compound & space group & case & method & remark & result \\
\hline
c-Si & - & substitutional Sb (SbSi), doped with 6.25% antimony & WC & - & calculated E$_{gap}$ (HOMO-LUMO) 0.000 eV \\
corundum-type Ga$_2$O$_3$ & - & As dopant on an O site (AsO), doped with 8.33% arsenic & HSE06@PBE & - & calculated E$_{gap}$ (HOMO-LUMO) 0.934 eV; net magnetic moment of the simulation cell (spin only) 1 μB; largest single-site spin moment (m$_{max}$) 0.275 μB \\
Ga$_2$In$_2$As$_3$Sb & R3m & Si dopant on a Ga site (SiGa) (site 2 of 2), substitution level 1/8 & GGA-PBEsol & doubtful & calculated E$_{gap}$ (HOMO-LUMO) 0.000 eV \\
Fe$_2$ZnO$_4$ & I4$_1$/amd & - & GGA-PBE & - & calculated E$_{gap}$ (HOMO-LUMO) 0.000 eV \\